At the r²SCAN level, spinel Rh2CuS4 shows a net magnetic moment of 0.00 μB/atom.
According to r2SCAN+rVV10, GaZnAgS3 [Cm] has a net magnetic moment of 0.00 μB/atom.